At the PET-OMat-S (machine-learned potential) level, tetragonal AsCrPt6 (#123) shows a VRH shear modulus G of 37.08 GPa, a Hill-averaged Young's modulus of 103.7 GPa, an elastic stiffness constant C11 of 214.0 GPa, an elastic stiffness constant C12 of 159.5 GPa, an elastic stiffness constant C13 of 143.0 GPa and an elastic stiffness constant C33 of 207.1 GPa.
At the GGA-PBEsol level, trigonal AlSbSn (#164) shows a conduction-band effective mass of 0.17 m_e.
At the r²SCAN level, LiSc4Co2 (R-3m) (remark: doubtful: it relaxed to a cell whose proportions differ from the given one's by over 8%) shows an average DOS within approximately ±0.2 eV of the Fermi level of 0.703 states/eV per atom, a VRH shear modulus G of 23.64 GPa, a Hill-averaged Young's modulus of 64.48 GPa, an elastic stiffness constant C11 of 110.5 GPa, an elastic stiffness constant C12 of 59.44 GPa and an elastic stiffness constant C13 of 62.79 GPa.
According to HSE, rhombohedral BaBiBrCa (#166) (remark: doubtful) has a conduction-band effective mass of 0.21 m_e.
At the WC level, MgCr2Pd9 (I4/mmm) (remark: not the ground state) shows an average DOS within approximately ±0.4 eV of the Fermi level of 1.207 states/eV per atom, a spin polarisation of the electronic states near the Fermi level of 35.51 % and a highest spin moment of any atom of 2.881 μ_B.
According to r²SCAN+SOC, tetragonal CoCrPd6 (#123) (remark: not the ground state) has an average DOS within approximately ±0.2 eV of the Fermi level of 1.288 states/eV per atom, a highest spin moment of any atom of 3.310 μ_B and a maximum absolute site-resolved orbital moment m_orb of 0.073 μ_B.
At the r²SCAN level, cubic CoYZn4 (#216) (at 2.5 GPa) shows a lattice constant a of 7.094 Å, a ρ of 7.616 g/cm^3, a nearest-neighbor distance averaged over all atoms of 2.634 Å, a shortest Co–X distance (X in the first shell) of 2.938 Å, a maximum distance from Co to its first-shell neighbors of 3.072 Å and a (V − V_0)/V_0 of -2.156 %.
At the GGA-PBEsol level, trigonal F6ZnZr (#163) shows an elastic stiffness constant C33 of 81.49 GPa, an elastic stiffness constant C44 of 37.73 GPa, a VRH Poisson's ratio of 0.105, a polycrystalline P-wave velocity of 3.820 km/s, a shear sound speed (polycrystalline) of 2.538 km/s and a θ_D from the mean sound velocity of 342.4 K.
According to HSE, PbTi2SnO6 (Amm2) (-1% uniaxial strain along [100]) has a V/N of 13.6 A^3/atom.
At the GGA-PBEsol level, orthorhombic Cu2STe (#36) shows a θ_D from the mean sound velocity of 194.8 K.
At the HSE level, tetragonal Cu4Si (#87) (+1% uniaxial strain along [110]) shows a calculated electronic band gap of 0.00 eV.
At the r²SCAN level, tetragonal CIn2S (#122) (+1.5% uniaxial strain along [110]) shows a V/N of 20.9 A^3/atom.
At the AM05 level, AuPd4In (Cmmm) (remark: doubtful: it includes the strain energy of another functional's geometry) shows a formation energy per atom of -0.30 eV per atom.
According to WC, tetragonal Ga5PdRu4 (#123) has an average DOS within approximately ±0.2 eV of the Fermi level of 0.682 states/eV per atom.
At the rVV10 level, C7H6FN3O4S2 (P1) (+2.4% biaxial strain in the (001) plane) shows a strain-induced change in total energy of 0.500 meV/atom and an average of the two in-plane principal stresses (tension taken as positive) of 0.373 GPa.
According to r²SCAN, CoSi (C2/m) has a ρ of 6.265 g/cm^3, a nearest-neighbor distance averaged over all atoms of 2.305 Å, a lattice constant a of 10.90 Å, a unit-cell edge length b of 3.628 Å, a c-axis length of 4.763 Å and a conventional unit cell angle β of 101.6 degrees. When CoSi (cubic, P213) is measured, the density is 6.6 g/cm³.
According to LDA, cubic In3MnSr (#221) (-1% uniaxial strain along [001]) has a highest spin moment of any atom of 1.919 μ_B, a strain-induced change in total energy of 1.362 meV/atom and a uniaxial stress (+ tensile, − compressive) of -1.810 GPa.
At the SevenNet-l3i5 (machine-learned potential) level, rhombohedral Be2MgS5Zn2 (#160) (remark: without LO-TO splitting) shows a highest-frequency Γ mode without LO–TO splitting of 620 cm-1.
At the rev-vdW-DF2 level, trigonal NbPt3S8 (#164) (+1.2% biaxial strain in the (0001) plane) shows an average DOS within approximately ±0.4 eV of the Fermi level of 0.243 states/eV per atom, a strain-induced change in total energy of 3.187 meV/atom and an average of the two in-plane principal stresses (tension taken as positive) of 2.260 GPa.
At the r²SCAN level, orthorhombic AgS2Te (#31) (at 4 GPa) shows a maximum distance from Te to its first-shell neighbors of 2.373 Å and a (V − V_0)/V_0 of -10.62 %.
According to GGA-PBEsol, Mo4Ru5Al (P4/mmm) (+0.75% shear strain between [100] and [001]) has a calculated electronic band gap of 0.00 eV.
According to r²SCAN, rhombohedral CdHgSTe (#160) (+2% biaxial strain in the (0001) plane) has a lattice constant a of 4.510 Å, a c-axis length of 21.28 Å, a ρ of 6.279 g/cm^3, a nearest-neighbor distance averaged over all atoms of 2.642 Å, a shortest Hg–X distance (X in the first shell) of 2.695 Å and a maximum distance from Hg to its first-shell neighbors of 2.826 Å.
At the HSEsol level, monoclinic Pb3S2Se4Zn3 (#8) shows a calculated E_g^dir of 1.726 eV.
At the r²SCAN level, monoclinic Mo3Ti4 (#8) (+2% biaxial strain in the (010) plane) shows a maximum distance from Mo to its first-shell neighbors of 3.440 Å and a strain perpendicular to the (010) plane of -1.484 %.